Simulation summary

According to r²SCAN, As substituting for Si at the Σ13 (510)[001] symmetric tilt grain boundary in diamond-cubic Si (substituting for Si 2.0 Å from the boundary plane, charge +1, one solute atom per 1.51 nm²) (remark: not checked against measurements; no finite-size charge correction) has a segregation energy from a substitutional site in bulk Si (negative if bound) of -0.04 eV.